Task: estimate the harmonic transition-state theory on optB88-vdW//rev-vdW-DF2 result for the reaction MoH2(EtCp)* → MoH2* + (EtCp)* on Mo(110) (remark: the same calculation in rev-vdW-DF2 missed its lab check on barriers; a much lower path may exist; DFT didn't follow the whole path).
Answer: log10 of the forward rate constant in s⁻¹ (200 °C) -2.7, log10 of the forward rate constant in s⁻¹ (300 °C) 0.0, log10 of the forward rate constant in s⁻¹ (400 °C) 1.9 and log10 of the backward rate constant in s⁻¹ (300 °C, per site at unit coverages) 0.8

Q: What does harmonic transition-state theory on r²SCAN+rVV10//rev-vdW-DF2 give for the reaction PhEt* + O* → cyclo[C(CH2CH2)CHCHCHCHCH]* + OH* on Ru(10-15) (PhEt: ethylbenzene) (remark: the same calculation in rev-vdW-DF2 missed its lab check on barriers)?
A: The log10 of the forward rate constant in s⁻¹ (200 °C, per site at unit coverages) is -3.7, the log10 of the forward rate constant in s⁻¹ (300 °C, per site at unit coverages) is -1.0, the log10 of the forward rate constant in s⁻¹ (400 °C, per site at unit coverages) is 1.0 and the log10 of the backward rate constant in s⁻¹ (300 °C, per site at unit coverages) is -0.3.

Task: estimate the harmonic transition-state theory on r²SCAN+rVV10//rev-vdW-DF2 result for AlCl3* dissociation to AlCl2* + Cl* at the (111) surface of iridium (remark: the same calculation in rev-vdW-DF2 missed its lab check on barriers).
Answer: log10 of the forward rate constant in s⁻¹ (200 °C) 9.5, log10 of the forward rate constant in s⁻¹ (300 °C) 10.1, log10 of the forward rate constant in s⁻¹ (400 °C) 10.5, log10 of the backward rate constant in s⁻¹ (300 °C, per site at unit coverages) 9.1 and log10 of the reaction probability per collision from the gas (300 °C) 0.0

Task: estimate the harmonic transition-state theory on RPBE//rev-vdW-DF2 result for CHCCH* dissociation into CHC* and CH* on Rh(211) (remark: DFT didn't follow the whole path).
Answer: log10 of the forward rate constant in s⁻¹ (200 °C) 5.6, log10 of the forward rate constant in s⁻¹ (300 °C) 6.9, log10 of the forward rate constant in s⁻¹ (400 °C) 7.8 and log10 of the backward rate constant in s⁻¹ (300 °C, per site at unit coverages) 1.4

Task: estimate the harmonic transition-state theory on RPBE//rev-vdW-DF2 result for the reaction SiH2Cl2* → SiH2Cl* + Cl* on Si-terminated tetragonal WSi2(112) (remark: the reactant is unbound in this method, so this means little).
Answer: log10 of the forward rate constant in s⁻¹ (200 °C) 5.7, log10 of the forward rate constant in s⁻¹ (300 °C) 6.8 and log10 of the forward rate constant in s⁻¹ (400 °C) 7.5

Q: What does harmonic transition-state theory on r²SCAN+rVV10//rev-vdW-DF2 give for SiHOCH(CH3)2* → CH3CH(CH3)O* + SiH* on TiSi2(021) (C49, Si-term., a < c < b) (remark: the same calculation in rev-vdW-DF2 missed its lab check on barriers; the surface itself rearranges)?
A: The log10 of the forward rate constant in s⁻¹ (200 °C) is 12.3, the log10 of the forward rate constant in s⁻¹ (300 °C) is 12.5 and the log10 of the forward rate constant in s⁻¹ (400 °C) is 12.7.

Task: estimate the harmonic transition-state theory on RPBE//rev-vdW-DF2 result for the reaction H2O* → OH* + H* on Si-terminated CoSi2(111) precovered with 5.4 SiCl per nm² (1.12 nm² cell).
Answer: log10 of the forward rate constant in s⁻¹ (200 °C) 9.6, log10 of the forward rate constant in s⁻¹ (300 °C) 10.2, log10 of the forward rate constant in s⁻¹ (400 °C) 10.6 and log10 of the backward rate constant in s⁻¹ (300 °C, per site at unit coverages) 5.3